Simulation summary

formula & case & functional & remark & result \\
\hline
an In vacancy near the interface of HfO2 on In-terminated InAs(001) & 0.2 Å into the InAs from interface 2, the lower cation-terminated (001) face of InAs against HfO2, at a site bonded to 2 As + 3 O & HSE06 hybrid DFT & one site in one model; one charge is only metastable; includes a wider rearrangement of the stack; the defect moves or rebonds away from this site; this method missed its lab check & Fermi level position above the InAs VBM where the stable charge state changes between -1 and -2 0.68 eV; thermodynamic transition level (-1/-2), energy below the conduction band edge of InAs -0.44 eV; defect level (-1/-2) above E$_{V}$ of a-HfO$_{2}$ 2.84 eV; conduction band minimum of amorphous HfO$_{2}$ minus the (-1/-2) charge transition level 2.71 eV \\
a single W adatom on Ru(0001) with Pb in a quarter of its top layer & - & r2SCAN+rVV10 & not checked against measurements; the adatom is metastable, as it's lower once it enters or rearranges the surface; it may sink or react before it hops; the program warned about an electronic state; the slab's magnetism may be an artefact; the added element's arrangement is assumed & adatom–surface atom exchange barrier, E$_{ex}$ 1.655 eV \\